First-principles data

- Li4AuNI2 (space group Immm): rev-vdW-DF2 (remark: doubtful) directionally averaged hole effective mass (harmonic mean) 0.793 mₑ